Task: estimate the scalar-relativistic r2SCAN result for a neutral Na atom interacting with a neutral Fe atom in vacuum (lowest-energy state found, zero impact parameter, as a function of c.m. collision energy) (remark: not checked against measurements).
Answer: minimum internuclear distance at a collision energy of 1000 eV 0.4152 Å and minimum internuclear distance at a collision energy of 3000 eV 0.2696 Å

Task: estimate the scalar-relativistic MP2 result for a neutral Cu atom interacting with a neutral Sr atom in vacuum (lowest-energy state found, zero impact parameter, as a function of c.m. collision energy) (remark: not checked against measurements).
Answer: minimum internuclear distance at a collision energy of 1 eV 1.988 Å, minimum internuclear distance at a collision energy of 3 eV 1.809 Å, minimum internuclear distance at a collision energy of 10 eV 1.545 Å, minimum internuclear distance at a collision energy of 300 eV 0.808 Å, minimum internuclear distance at a collision energy of 1000 eV 0.600 Å and minimum internuclear distance at a collision energy of 3000 eV 0.4171 Å

Task: estimate the scalar-relativistic LDA result for a neutral Li atom interacting with a neutral Na atom in vacuum (lowest-energy state found, zero impact parameter, as a function of c.m. collision energy) (remark: not checked against measurements).
Answer: minimum internuclear distance at a collision energy of 1000 eV 0.181 Å and minimum internuclear distance at a collision energy of 3000 eV 0.0927 Å

Q: What does scalar-relativistic Hartree-Fock give for a neutral N atom interacting with a neutral Hg atom in vacuum (lowest-energy state found, zero impact parameter, as a function of c.m. collision energy) (remark: not checked against measurements)?
A: The minimum internuclear distance at a collision energy of 1000 eV is 0.4799 Å and the minimum internuclear distance at a collision energy of 3000 eV is 0.3209 Å.

Task: estimate the scalar-relativistic MP2 result for an isolated pair of neutral Tc and Hf atoms (lowest electronic state found, head-on collision, by centre-of-mass energy) (remark: not checked against measurements; lacks spin-orbit coupling, which matters here).
Answer: minimum internuclear distance at a collision energy of 100 eV 1.131 Å

Q: What does scalar-relativistic Hartree-Fock give for an isolated pair of neutral Sr and Zr atoms (lowest electronic state found, head-on collision, by centre-of-mass energy) (remark: not checked against measurements)?
A: The minimum internuclear distance at a collision energy of 1000 eV is 0.645 Å and the minimum internuclear distance at a collision energy of 3000 eV is 0.4625 Å.

Task: estimate the scalar-relativistic CCSD(T) result for a neutral As atom interacting with a neutral Y atom in vacuum (lowest-energy state found, zero impact parameter, as a function of c.m. collision energy) (remark: not checked against measurements).
Answer: minimum internuclear distance at a collision energy of 3000 eV 0.4369 Å

Q: What does scalar-relativistic Hartree-Fock give for an isolated Mn⁰–Mn⁰ atom pair (lowest-energy state found, zero impact parameter, as a function of c.m. collision energy) (remark: not checked against measurements)?
A: The minimum internuclear distance at a collision energy of 3 eV is 2.119 Å, the minimum internuclear distance at a collision energy of 10 eV is 1.620 Å, the minimum internuclear distance at a collision energy of 30 eV is 1.213 Å, the minimum internuclear distance at a collision energy of 100 eV is 0.908 Å, the minimum internuclear distance at a collision energy of 300 eV is 0.696 Å and the minimum internuclear distance at a collision energy of 1000 eV is 0.511 Å.

Task: estimate the scalar-relativistic MP2 result for a neutral Fe atom interacting with a neutral Kr atom in vacuum (lowest-energy state found, zero impact parameter, as a function of c.m. collision energy) (remark: not checked against measurements).
Answer: minimum internuclear distance at a collision energy of 30 eV 1.298 Å, minimum internuclear distance at a collision energy of 100 eV 1.021 Å, minimum internuclear distance at a collision energy of 300 eV 0.800 Å, minimum internuclear distance at a collision energy of 1000 eV 0.572 Å and minimum internuclear distance at a collision energy of 3000 eV 0.3965 Å

Task: estimate the scalar-relativistic LDA result for a neutral Sn atom interacting with a neutral Au atom in vacuum (lowest-energy state found, zero impact parameter, as a function of c.m. collision energy) (remark: not checked against measurements).
Answer: minimum internuclear distance at a collision energy of 1 eV 1.922 Å, minimum internuclear distance at a collision energy of 3 eV 1.858 Å, minimum internuclear distance at a collision energy of 10 eV 1.714 Å, minimum internuclear distance at a collision energy of 30 eV 1.521 Å, minimum internuclear distance at a collision energy of 100 eV 1.265 Å and minimum internuclear distance at a collision energy of 300 eV 1.014 Å

Q: What does scalar-relativistic MP2 give for an isolated pair of neutral V and Te atoms (lowest electronic state found, head-on collision, by centre-of-mass energy) (remark: not checked against measurements)?
A: The minimum internuclear distance at a collision energy of 1 eV is 1.876 Å, the minimum internuclear distance at a collision energy of 3 eV is 1.798 Å, the minimum internuclear distance at a collision energy of 10 eV is 1.633 Å, the minimum internuclear distance at a collision energy of 30 eV is 1.410 Å, the minimum internuclear distance at a collision energy of 100 eV is 1.129 Å and the minimum internuclear distance at a collision energy of 300 eV is 0.863 Å.

Task: estimate the scalar-relativistic LDA result for a neutral Y atom interacting with a neutral Xe atom in vacuum (lowest-energy state found, zero impact parameter, as a function of c.m. collision energy) (remark: not checked against measurements).
Answer: minimum internuclear distance at a collision energy of 1000 eV 0.705 Å and minimum internuclear distance at a collision energy of 3000 eV 0.4997 Å

Q: What does scalar-relativistic ωB97M-V give for an isolated pair of neutral S and Pb atoms (lowest electronic state found, head-on collision, by centre-of-mass energy) (remark: not checked against measurements; lacks spin-orbit coupling, which matters here)?
A: The minimum internuclear distance at a collision energy of 1 eV is 1.769 Å, the minimum internuclear distance at a collision energy of 3 eV is 1.712 Å, the minimum internuclear distance at a collision energy of 10 eV is 1.580 Å, the minimum internuclear distance at a collision energy of 30 eV is 1.379 Å and the minimum internuclear distance at a collision energy of 100 eV is 1.101 Å.

Task: estimate the scalar-relativistic r2SCAN result for an isolated pair of neutral O and Fe atoms (lowest electronic state found, head-on collision, by centre-of-mass energy) (remark: not checked against measurements).
Answer: minimum internuclear distance at a collision energy of 1000 eV 0.3755 Å and minimum internuclear distance at a collision energy of 3000 eV 0.2335 Å

Task: estimate the scalar-relativistic ωB97M-V result for a neutral P atom interacting with a neutral Nb atom in vacuum (lowest-energy state found, zero impact parameter, as a function of c.m. collision energy) (remark: not checked against measurements).
Answer: minimum internuclear distance at a collision energy of 1 eV 1.679 Å, minimum internuclear distance at a collision energy of 3 eV 1.620 Å, minimum internuclear distance at a collision energy of 10 eV 1.482 Å, minimum internuclear distance at a collision energy of 30 eV 1.279 Å, minimum internuclear distance at a collision energy of 100 eV 1.021 Å and minimum internuclear distance at a collision energy of 300 eV 0.771 Å

Task: estimate the scalar-relativistic MP2 result for an isolated pair of neutral Ga and Pd atoms (lowest electronic state found, head-on collision, by centre-of-mass energy) (remark: not checked against measurements).
Answer: minimum internuclear distance at a collision energy of 1 eV 1.737 Å, minimum internuclear distance at a collision energy of 3 eV 1.668 Å, minimum internuclear distance at a collision energy of 10 eV 1.524 Å, minimum internuclear distance at a collision energy of 30 eV 1.334 Å, minimum internuclear distance at a collision energy of 100 eV 1.094 Å and minimum internuclear distance at a collision energy of 300 eV 0.856 Å

Q: What does scalar-relativistic CCSD(T) give for a neutral Ne atom interacting with a neutral Sn atom in vacuum (lowest-energy state found, zero impact parameter, as a function of c.m. collision energy) (remark: not checked against measurements)?
A: The minimum internuclear distance at a collision energy of 1 eV is 2.066 Å, the minimum internuclear distance at a collision energy of 3 eV is 1.775 Å, the minimum internuclear distance at a collision energy of 10 eV is 1.479 Å, the minimum internuclear distance at a collision energy of 30 eV is 1.233 Å, the minimum internuclear distance at a collision energy of 100 eV is 0.975 Å and the minimum internuclear distance at a collision energy of 300 eV is 0.726 Å.

Task: estimate the scalar-relativistic PBE0 result for a neutral Zr atom interacting with a neutral Pt atom in vacuum (lowest-energy state found, zero impact parameter, as a function of c.m. collision energy) (remark: not checked against measurements; lacks spin-orbit coupling, which matters here).
Answer: minimum internuclear distance at a collision energy of 1 eV 1.740 Å, minimum internuclear distance at a collision energy of 3 eV 1.691 Å, minimum internuclear distance at a collision energy of 10 eV 1.576 Å, minimum internuclear distance at a collision energy of 30 eV 1.408 Å and minimum internuclear distance at a collision energy of 100 eV 1.175 Å

Q: What does scalar-relativistic CCSD(T) give for an isolated pair of neutral Sc and Rh atoms (lowest electronic state found, head-on collision, by centre-of-mass energy) (remark: not checked against measurements)?
A: The minimum internuclear distance at a collision energy of 1 eV is 1.536 Å, the minimum internuclear distance at a collision energy of 3 eV is 1.491 Å, the minimum internuclear distance at a collision energy of 10 eV is 1.385 Å, the minimum internuclear distance at a collision energy of 30 eV is 1.228 Å, the minimum internuclear distance at a collision energy of 100 eV is 1.007 Å and the minimum internuclear distance at a collision energy of 300 eV is 0.801 Å.

Task: estimate the scalar-relativistic ωB97M-V result for a neutral He atom interacting with a neutral Cd atom in vacuum (lowest-energy state found, zero impact parameter, as a function of c.m. collision energy) (remark: not checked against measurements).
Answer: minimum internuclear distance at a collision energy of 1 eV 1.941 Å, minimum internuclear distance at a collision energy of 3 eV 1.554 Å, minimum internuclear distance at a collision energy of 10 eV 1.200 Å, minimum internuclear distance at a collision energy of 30 eV 0.925 Å, minimum internuclear distance at a collision energy of 100 eV 0.649 Å and minimum internuclear distance at a collision energy of 300 eV 0.4485 Å

Task: estimate the scalar-relativistic r2SCAN result for a neutral Be atom interacting with a neutral Hf atom in vacuum (lowest-energy state found, zero impact parameter, as a function of c.m. collision energy) (remark: not checked against measurements; lacks spin-orbit coupling, which matters here).
Answer: minimum internuclear distance at a collision energy of 1 eV 1.840 Å, minimum internuclear distance at a collision energy of 3 eV 1.604 Å, minimum internuclear distance at a collision energy of 10 eV 1.291 Å, minimum internuclear distance at a collision energy of 30 eV 1.041 Å and minimum internuclear distance at a collision energy of 100 eV 0.790 Å

Task: estimate the scalar-relativistic ωB97M-V result for a neutral Fe atom interacting with a neutral Ag atom in vacuum (lowest-energy state found, zero impact parameter, as a function of c.m. collision energy) (remark: not checked against measurements).
Answer: minimum internuclear distance at a collision energy of 1 eV 1.968 Å, minimum internuclear distance at a collision energy of 3 eV 1.826 Å, minimum internuclear distance at a collision energy of 10 eV 1.591 Å, minimum internuclear distance at a collision energy of 30 eV 1.342 Å, minimum internuclear distance at a collision energy of 100 eV 1.059 Å and minimum internuclear distance at a collision energy of 300 eV 0.821 Å

Task: estimate the scalar-relativistic ωB97M-V result for a neutral Rb atom interacting with a neutral Te atom in vacuum (lowest-energy state found, zero impact parameter, as a function of c.m. collision energy) (remark: not checked against measurements).
Answer: minimum internuclear distance at a collision energy of 1 eV 2.288 Å, minimum internuclear distance at a collision energy of 3 eV 2.146 Å, minimum internuclear distance at a collision energy of 10 eV 1.880 Å, minimum internuclear distance at a collision energy of 30 eV 1.573 Å, minimum internuclear distance at a collision energy of 100 eV 1.240 Å and minimum internuclear distance at a collision energy of 300 eV 0.951 Å

Q: What does scalar-relativistic ωB97M-V give for a neutral Ca atom interacting with a neutral Se atom in vacuum (lowest-energy state found, zero impact parameter, as a function of c.m. collision energy) (remark: not checked against measurements)?
A: The minimum internuclear distance at a collision energy of 1000 eV is 0.535 Å and the minimum internuclear distance at a collision energy of 3000 eV is 0.3667 Å.